Formula	Space group	Case	Theory	Remark	Surface energy γ [J/m²]
wurtzite CdSe(21-30)	-	-	r²SCAN+rVV10	-	0.44
spinel CdCr2O4	Fd-3m	(210) surface	r²SCAN+U	may be polar	1.88
monoclinic CaBi4S7 (calcium bismuth sulfide)	C2/m, #12	(001)-oriented surface	r²SCAN+rVV10	-	0.31
monoclinic LiCaMgSiN3(110)	C2/m, #12	-	r2SCAN meta-GGA	-	1.41
rhombohedral TlSbF6(11-20)	R-3m, #166	-	r²SCAN+rVV10	-	0.19
cubic RhSbTe(100)	P213, #198	-	r2SCAN meta-GGA	-	0.85
Ta4Co2C	Fd-3m	(110) surface	r2SCAN meta-GGA	-	3.15
triclinic HgC4F6(-111)	P-1, #2	-	r²SCAN+rVV10	-	0.16
triclinic Li5NbO5 (lithium niobium oxide)	P-1, #2	(11-1)-oriented surface	r2SCAN meta-GGA	-	0.61
monoclinic Ga2Se3(021)	-	-	r²SCAN+rVV10	-	0.61
trigonal FeCo5 intermetallic	P-3m1, #164	(10-10)-oriented surface	r2SCAN meta-GGA	-	2.73
B2 TlCl(111)	-	-	r2SCAN meta-GGA	-	0.20
tetragonal CuZn2AlS4 (copper zinc aluminum sulfide)	I-4, #82	(102)-oriented surface	r2SCAN meta-GGA	-	0.62
rhombohedral Pr4N3 (praseodymium nitride)	R-3m, #166	(01-15)-oriented surface	r2SCAN meta-GGA	-	0.91
kotulskite (PdTe)	-	(21-30)-oriented surface	r2SCAN meta-GGA	-	0.50
NaGeSbTe3	P3m1	(11-20) surface	r²SCAN+rVV10	-	0.46
C40 NbSi2(22-43)	P6222, #180	-	r2SCAN meta-GGA	-	2.16
tetragonal Nb4NiSi (niobium nickel silicide)	P4/mcc, #124	(101)-oriented surface, nonmagnetic calculation	r2SCAN meta-GGA	-	2.58
rhombohedral BaSb3O6(11-23)	R-3, #148	-	r2SCAN meta-GGA	perhaps lowered by a distortion	0.00
orthorhombic KCdAuSe2 (potassium cadmium gold selenide)	Cmme, #67	(221)-oriented surface	r²SCAN+rVV10	-	0.42
Nb4NiGe	P4/mcc	(210) surface, no spin	r2SCAN meta-GGA	-	2.67
cubic RhCd2Pb intermetallic	Fm-3m, #225	(311)-oriented surface	r2SCAN meta-GGA	-	0.13
tetragonal PrPd4Sb2 (praseodymium palladium antimonide)	P42/mnm, #136	(301)-oriented surface	r2SCAN meta-GGA	-	1.15
Y7Rh3	P63mc	(0001) surface	r2SCAN meta-GGA	-	1.07